PBE predicts that rhombohedral Ge3 Si3 Sn4 [No. 160] has a C33 of 100.8 GPa and a C44 of 28.78 GPa.
PBE+D3(BJ) predicts that MgGeN2 [R3m] has a C33 of 291.2 GPa, a C44 of 42.63 GPa, a νH of 0.292, a longitudinal sound speed in the polycrystalline material of 6.970 km s⁻¹, a polycrystalline transverse sound velocity of 3.775 km s⁻¹ and a Debye temperature from elastic wave velocities of 543.8 K.
PBEsol gives rhombohedral Ga1 In1 O6 Sc2 [No. 146] a C33 of 252.6 GPa, a C44 of 74.11 GPa, a νH of 0.318, a longitudinal sound speed in the polycrystalline material of 7.281 km s⁻¹, a polycrystalline transverse sound velocity of 3.761 km s⁻¹ and a Debye temperature from elastic wave velocities of 557.3 K.
LDA predicts that tetragonal Al2 As1 P1 [No. 115] has a C33 of 122.1 GPa, a C44 of 59.25 GPa, a νH of 0.262, a HV (empirical estimate) of 6.943 GPa, a longitudinal sound speed in the polycrystalline material of 6.741 km s⁻¹ and a polycrystalline transverse sound velocity of 3.826 km s⁻¹.